DFT results

1. Ti5O9 (C2/m, #12): r²SCAN D_calc 4.14 g/cc, E_compound − E_competing phases 34 meV/atom, crystal binding energy relative to isolated atoms 6.74 eV atom⁻¹, N(E_F) 0.29 per eV per atom [measured: Ti5O9 (triclinic, P-1): density = 4.31 g/cm³ (X-ray density), cohesive energy = 6.5731 eV per atom (0 K)]
2. NiAl2 (Fm-3m, #225): r²SCAN D_calc 4.18 g/cc, E_compound − E_competing phases 90 meV/atom, crystal binding energy relative to isolated atoms 4.39 eV atom⁻¹, N(E_F) 0.42 per eV per atom
3. Ge2SeS (P21/m, #11): r²SCAN+D4 D_calc 4.71 g/cc, E_compound − E_competing phases 23 meV/atom
4. Ti2FeNiSn2 (P-4m2, #115): r²SCAN D_calc 6.94 g/cc, E_compound − E_competing phases 81 meV/atom, crystal binding energy relative to isolated atoms 4.53 eV atom⁻¹, N(E_F) 0.42 per eV per atom
5. CsCu2Se2 (I4/mmm, #139): r²SCAN D_calc 5.77 g/cc, E_compound − E_competing phases -18 meV/atom, crystal binding energy relative to isolated atoms 3.36 eV atom⁻¹, N(E_F) 0.52 per eV per atom
6. barium hexafluorotitanate (R-3m, #166): r²SCAN+rVV10 D_calc 4.43 g/cc, E_compound − E_competing phases -99 meV/atom, crystal binding energy relative to isolated atoms 5.57 eV atom⁻¹
7. CoNi4Be8 (I-42m, #121): r²SCAN D_calc 5.22 g/cc, E_compound − E_competing phases 156 meV/atom, crystal binding energy relative to isolated atoms 4.35 eV atom⁻¹, N(E_F) 0.45 per eV per atom
8. Ti3Ni20P6 (R3m, #160): r²SCAN D_calc 7.72 g/cc, E_compound − E_competing phases 120 meV/atom, crystal binding energy relative to isolated atoms 4.82 eV atom⁻¹, N(E_F) 0.66 per eV per atom